We ran WC on BaAu2GeS2Se2 (space group P2_12_12) and found that its computed bandgap energy is 0.88 eV. We ran HSE06+D3 on a 2D sheet of vanadium oxydifluoride (space group Imm2) (3L) and found that its net magnetization is 0.25 μ_B/atom. When Nb2Mo2S7Se (space group Pm) is calculated with HSE06+D3(BJ), the density of states within about 0.4 eV of the Fermi energy is 0.344 states/eV per atom. When Mg2Al4Ti2SO11 (space group P1) (far pair) is calculated with HSE, the lattice parameter along the a axis is 7.458 Å, the cell parameter along the b axis is 7.588 Å, the length of lattice vector c is 7.217 Å and the shortest S–S distance is 4.578 Å. We ran MACE-MPA-0 (machine-learned potential) on PbHg3Se4 (space group I-42m) and found that its volume is 33.6 Å3/atom. We ran HSE03+SOC on the (110) surface of Sr2MgAg (space group P4/mmm) (11.1 Å film) and found that its E_vac − EF is 2.63 eV. When Sc2CuGe2 (space group C2/m) is calculated with vdW-DF3-opt1, the density of states within about 0.2 eV of the Fermi energy is 0.633 states/eV per atom. We ran r²SCAN on AuAg5Zn6 (space group C2/m) and found that its min. internuclear distance is 2.693 Å.